{"formula": "H₄MgZnO₄", "sg": "C2/m", "xc": "LDA+U", "G_VRH [GPa]": 47.36, "Young's modulus (Voigt–Reuss–Hill average) [GPa]": 117.6, "VRH Poisson's ratio": 0.242}
{"formula": "Pb2Ge5Si5", "sg": "P3m1", "xc": "PET-OMat-S (machine-learned potential)", "G_VRH [GPa]": 31.59, "Young's modulus (Voigt–Reuss–Hill average) [GPa]": 79.78, "C11 [GPa]": 102.7, "C12 [GPa]": 30.19, "C13 [GPa]": 33.31, "C33 [GPa]": 105.5}
{"formula": "Al₆P₅As", "sg": "P3m1", "xc": "SevenNet-0 (machine-learned potential)", "G_VRH [GPa]": 32.77, "Young's modulus (Voigt–Reuss–Hill average) [GPa]": 86.95, "C11 [GPa]": 128.3, "C12 [GPa]": 65.44, "C13 [GPa]": 54.72, "C33 [GPa]": 146.7}
{"formula": "BaSe (barium selenide)", "sg": "Fm3̄m", "case": "keeping the BaTe lattice", "xc": "GGA-PBE", "G_VRH [GPa]": 13.22, "Young's modulus (Voigt–Reuss–Hill average) [GPa]": 30.58, "C11 [GPa]": 27.87, "C12 [GPa]": 8.31, "C44 [GPa]": 16.19}
{"formula": "CdMg₃S₂Se₂", "sg": "P3m1", "case": "P = 8 GPa", "xc": "GGA-PBE", "G_VRH [GPa]": 10.29, "Young's modulus (Voigt–Reuss–Hill average) [GPa]": 29.61, "C11 [GPa]": 96.63, "C12 [GPa]": 77.11, "C13 [GPa]": 67.66}
{"formula": "Cu₂GaAlO₄", "sg": "P3̄m1", "xc": "GGA-PBEsol", "G_VRH [GPa]": 71.52, "Young's modulus (Voigt–Reuss–Hill average) [GPa]": 188.8, "C11 [GPa]": 268.3, "C12 [GPa]": 81.84, "C13 [GPa]": 104.0}
{"formula": "In2GaAl2N5", "sg": "Cm", "xc": "PET-MAD-S 1.6 (machine-learned potential)", "G_VRH [GPa]": 93.46, "Young's modulus (Voigt–Reuss–Hill average) [GPa]": 238.3, "VRH Poisson's ratio": 0.275, "Vickers hardness H_V from an empirical formula [GPa]": 14.11, "speed of sound (longitudinal, polycrystalline) [km/s]": 7.305, "transverse sound velocity v_t of the polycrystalline aggregate [km/s]": 4.071}
{"formula": "Zn5STe4", "sg": "R3m", "xc": "MACE-MPA-0 (machine-learned potential)", "G_VRH [GPa]": 20.54, "Young's modulus (Voigt–Reuss–Hill average) [GPa]": 53.69, "C11 [GPa]": 77.47, "C12 [GPa]": 33.68, "C13 [GPa]": 25.96, "C33 [GPa]": 91.66}
{"formula": "HfWSi₄", "sg": "Amm2", "xc": "PET-OMat-S (machine-learned potential)", "G_VRH [GPa]": 58.22, "Young's modulus (Voigt–Reuss–Hill average) [GPa]": 154.8, "VRH Poisson's ratio": 0.329, "speed of sound (longitudinal, polycrystalline) [km/s]": 5.147, "transverse sound velocity v_t of the polycrystalline aggregate [km/s]": 2.597, "elastic Debye temperature θ_D [K]": 349.8}
{"formula": "ZrGeO₄ (zirconium germanate)", "sg": "P2₁/c", "xc": "MACE-MPA-0 (machine-learned potential)", "G_VRH [GPa]": 94.75, "Young's modulus (Voigt–Reuss–Hill average) [GPa]": 242.6, "VRH Poisson's ratio": 0.280, "speed of sound (longitudinal, polycrystalline) [km/s]": 7.503, "transverse sound velocity v_t of the polycrystalline aggregate [km/s]": 4.145, "elastic Debye temperature θ_D [K]": 610.4}
{"formula": "NbC (niobium(IV) carbide)", "sg": "Fm3̄m", "case": "keeping the HfC lattice", "xc": "SevenNet-0 (machine-learned potential)", "G_VRH [GPa]": 110.2, "Young's modulus (Voigt–Reuss–Hill average) [GPa]": 278.3, "C11 [GPa]": 372.5, "C12 [GPa]": 106.2, "C44 [GPa]": 97.16, "VRH Poisson's ratio": 0.262, "experimental value": "unstrained NbC (B1, Fm-3m): shear modulus = 188 GPa (300 K); unstrained NbC (Fm-3m): Young's modulus = 580 GPa; unstrained NbC (fcc, Fm-3m): Poisson's ratio = 0.21; unstrained NbC (rock salt, Fm-3m): C11 = 620 GPa (single crystal), C12 = 200 GPa (single crystal), C44 = 150 GPa (single crystal)"}
{"formula": "La₂ZrTiO₇", "sg": "Cmc2₁", "xc": "MACE-MPA-0 (machine-learned potential)", "G_VRH [GPa]": 44.34, "Young's modulus (Voigt–Reuss–Hill average) [GPa]": 117.9, "VRH Poisson's ratio": 0.330, "speed of sound (longitudinal, polycrystalline) [km/s]": 5.554, "transverse sound velocity v_t of the polycrystalline aggregate [km/s]": 2.799, "elastic Debye temperature θ_D [K]": 386.7}
{"formula": "LiInSe₂ (LISe)", "sg": "P3m1", "xc": "PET-MAD-S 1.6 (machine-learned potential)", "G_VRH [GPa]": 13.29, "Young's modulus (Voigt–Reuss–Hill average) [GPa]": 34.84, "C11 [GPa]": 59.98, "C12 [GPa]": 28.80, "C13 [GPa]": 15.02, "C33 [GPa]": 45.10}
{"formula": "WAs", "sg": "I4₁md", "xc": "PET-OMAD-S (machine-learned potential)", "G_VRH [GPa]": 74.24, "Young's modulus (Voigt–Reuss–Hill average) [GPa]": 199.4, "C11 [GPa]": 304.2, "C12 [GPa]": 204.2, "C13 [GPa]": 166.8, "C33 [GPa]": 249.4}
{"formula": "ZrVCN", "sg": "P4/mmm", "xc": "MACE-MPA-0 (machine-learned potential)", "G_VRH [GPa]": 147.2, "Young's modulus (Voigt–Reuss–Hill average) [GPa]": 372.9, "C11 [GPa]": 462.9, "C12 [GPa]": 213.9, "C13 [GPa]": 130.0, "C33 [GPa]": 522.1}
{"formula": "Ti₂WPdSi₄", "sg": "Pm", "xc": "MACE-MPA-0 (machine-learned potential)", "remark": "doubtful: it relaxed to a cell whose proportions differ from the given one's by over 8%", "G_VRH [GPa]": 46.03, "Young's modulus (Voigt–Reuss–Hill average) [GPa]": 124.6}
{"formula": "Al₃As₂Sb", "sg": "Imm2", "xc": "PET-MAD-S 1.6+D3(BJ) (machine-learned potential)", "G_VRH [GPa]": 35.11, "Young's modulus (Voigt–Reuss–Hill average) [GPa]": 88.68}
{"formula": "Si3N2P2", "sg": "Pm", "xc": "MACE-MPA-0 (machine-learned potential)", "G_VRH [GPa]": 24.08, "Young's modulus (Voigt–Reuss–Hill average) [GPa]": 63.97}
{"formula": "MgCuZn₄O₆", "sg": "P3m1", "xc": "MACE-MPA-0 (machine-learned potential)", "G_VRH [GPa]": 34.68, "Young's modulus (Voigt–Reuss–Hill average) [GPa]": 95.39, "C11 [GPa]": 185.4, "C12 [GPa]": 113.8, "C13 [GPa]": 93.60, "C33 [GPa]": 179.1}
{"formula": "WVGeSi₃", "sg": "P4mm", "xc": "SevenNet-l3i5 (machine-learned potential)", "G_VRH [GPa]": 88.41, "Young's modulus (Voigt–Reuss–Hill average) [GPa]": 232.4, "C11 [GPa]": 280.0, "C12 [GPa]": 232.0, "C13 [GPa]": 95.17, "C33 [GPa]": 476.1}
{"formula": "SrTaO₃", "sg": "Pm3̄m", "case": "keeping the BaTaO₃ lattice", "xc": "MACE-MPA-0 (machine-learned potential)", "G_VRH [GPa]": 58.49, "Young's modulus (Voigt–Reuss–Hill average) [GPa]": 153.7, "C11 [GPa]": 262.2, "C12 [GPa]": 75.32, "C44 [GPa]": 42.33, "VRH Poisson's ratio": 0.314}
{"formula": "TaNbN2", "sg": "P-6", "xc": "PET-OMat-S (machine-learned potential)", "G_VRH [GPa]": 169.6, "Young's modulus (Voigt–Reuss–Hill average) [GPa]": 429.4, "C11 [GPa]": 503.2, "C12 [GPa]": 215.4, "C13 [GPa]": 173.1, "C33 [GPa]": 627.9}
{"formula": "Mn2Ir4HgGe", "sg": "R-3m", "xc": "SevenNet-l3i5 (machine-learned potential)", "G_VRH [GPa]": 32.11, "Young's modulus (Voigt–Reuss–Hill average) [GPa]": 89.72, "C11 [GPa]": 306.8, "C12 [GPa]": 187.3, "C13 [GPa]": 76.02, "C33 [GPa]": 155.0}
{"formula": "Na3Bi", "sg": "Fm-3m", "xc": "GGA-PBE", "G_VRH [GPa]": 9.25, "Young's modulus (Voigt–Reuss–Hill average) [GPa]": 23.93, "C11 [GPa]": 22.24, "C12 [GPa]": 17.80, "C44 [GPa]": 21.37, "VRH Poisson's ratio": 0.293}